Crystal & System & Method & Remark & Result \\
\hline
O in place of one Si atom 5.0 Å below the Ni/Si-terminated NiSi(010) surface & axes b < a < c, O relaxes off the site & rev-vdW-DF2 & - & height of O above the clean surface's top atoms -5.11 Å; displacement of O from the lattice site 0.82 Å; distance from O to the nearest Si 1.87 Å; distance from O to the nearest Ni 1.99 Å; Bader charge of O -1.37 e; largest displacement of a host atom 0.34 Å \\
the transition state for diffusion of O into the Rh(100) surface & the most weakly bound atom of an adsorbed layer of 10.4 O atoms/nm² (6 per cell), with the others left on the surface, between its most stable site on the surface and that up to 2.15 Å deep & rev-vdW-DF2 & the layer reconstructs the surface, and other reconstructions may be lower & height of O above the clean surface's top atoms 0.27 Å; distance from O to the nearest Rh 1.90 Å; distance from O to the nearest other O of the layer 2.52 Å; Bader charge of O -0.85 e \\